First-principles data

* α-quartz O₂Si (P3₂21), silicon-site platinum, charge 0, spin 1, about C2 symmetry, nucleus: O with 1 Si at 1.62 Å and 1 Pt at 1.87 Å, 1.87 Å from the atom with the most spin, mean of 2 alike: HSE06 ¹⁷O principal hyperfine coupling constant (smallest in magnitude) 4.62 MHz, intermediate-magnitude principal value of the ¹⁷O hyperfine tensor 8.01 MHz, ¹⁷O A-tensor eigenvalue of largest magnitude -48.2 MHz, core contribution to the ¹⁷O Fermi contact term 15.8 MHz